Simulation summary

FeCuAl (space group P4/nmm, No. 129)
functional: SevenNet-0 (machine-learned potential)
softest optical mode frequency at q = 0 (negative if unstable): 111.4 cm⁻¹

BaPtAs (space group P-6m2)
functional: DFT-PBEsol
softest optical mode frequency at q = 0 (negative if unstable): 71.44 cm⁻¹

NaLa<sub>2</sub>TaO<sub>6</sub> (space group P2<sub>1</sub>/c, No. 14), uniaxially strained by +3% along [100], zero transverse strain
functional: DFT-PBEsol
softest optical mode frequency at q = 0 (negative if unstable): 50.41 cm⁻¹
average electronic part of the relative permittivity: 4.538
n<sub>avg</sub> (long-wavelength limit, mean over directions): 2.130

AgInGeSe<sub>4</sub> (space group I-4, No. 82), uniaxial [001] strain of +0.5%
functional: DFT (r2SCAN)
softest optical mode frequency at q = 0 (negative if unstable): 45.93 cm⁻¹

scheelite-type scandium vanadate (space group I4<sub>1</sub>/a, No. 88), +1.5% (001) biaxial strain
functional: DFT-PBEsol
softest optical mode frequency at q = 0 (negative if unstable): 174.6 cm⁻¹
average electronic part of the relative permittivity: 6.145
n<sub>avg</sub> (long-wavelength limit, mean over directions): 2.479
optical birefringence (extraordinary minus ordinary): -0.168

Ba<sub>2</sub>TiPbO<sub>6</sub> (space group Fm-3m, No. 225)
functional: DFT-PBEsol
softest optical mode frequency at q = 0 (negative if unstable): -26.82 cm⁻¹
average electronic part of the relative permittivity: 6.093
n<sub>avg</sub> (long-wavelength limit, mean over directions): 2.468
optical birefringence (extraordinary minus ordinary): 0.000

ZnLaYAl (space group F-43m)
functional: hybrid DFT (HSE06)
softest optical mode frequency at q = 0 (negative if unstable): 111.3 cm⁻¹

SnSi3 (space group P3m1), -1% uniaxial strain along [0001]
functional: DFT (r2SCAN)
softest optical mode frequency at q = 0 (negative if unstable): 71.50 cm⁻¹
direction-averaged lattice contribution to the thermal conductivity at 300 K: 56.41 W/m-K
κ<sub>ph</sub>(300 K) perpendicular to the c axis: 66.55 W/m-K
lattice thermal conductivity in the c direction at 300 K: 36.13 W/m-K
κ<sub>l</sub>,avg (300 K, no isotope scattering): 65.18 W/m-K

SrAcGaO<sub>4</sub> (space group I4mm, No. 107)
functional: SevenNet-0+D3(BJ) (machine-learned potential)
softest optical mode frequency at q = 0 (negative if unstable): 93.24 cm⁻¹

ε1-Cu3Ge (space group Pmmn), +1% biaxial strain in the (010) plane
functional: DFT (r2SCAN)
softest optical mode frequency at q = 0 (negative if unstable): 99.52 cm⁻¹

La<sub>2</sub>Ni<sub>2</sub>SiAs (space group P-6m2, No. 187)
functional: hybrid DFT (HSE06)
softest optical mode frequency at q = 0 (negative if unstable): 78.56 cm⁻¹

L10 NiFe (space group P4/mmm, No. 123), +0.5% (110) biaxial strain
functional: HSE03
softest optical mode frequency at q = 0 (negative if unstable): 199.2 cm⁻¹